Simulation summary

crystal	symmetry	functional	remark	ΔE_mix vs. P-31m Ag3O and P-31m Cu3O [meV/atom]
Cu3Ag3O2	P1, No. 1	MS-B86bl	doubtful: it includes the strain energy of another functional's geometry	20.64